Crystal  Space group  Functional  Result
K$_{2}$NaGaP$_{2}$  Ibam, no. 72  HSE  computed bandgap energy 2.12 eV
LiTi$_{5}$Sb$_{3}$  P6$_{3}$/mcm, no. 193  r²SCAN+rVV10  maximum local magnetic moment 0.84 Bohr magnetons; magnetic polarization J 0.05 T; magnitude of the spin polarization at the Fermi level 6 %; energy of the lowest non-ferromagnetic order relative to the ferromagnetic state -39 meV per magnetic atom